Calculated properties

- CsSbCl$_{6}$ in R$\bar{3}$m: hybrid DFT (HSE06) calculated bandgap 3.19 eV
- LaInTeSe in R3m, lattice parameters set to SmInTeSe values: DFT (PBEsol) calculated bandgap 0.00 eV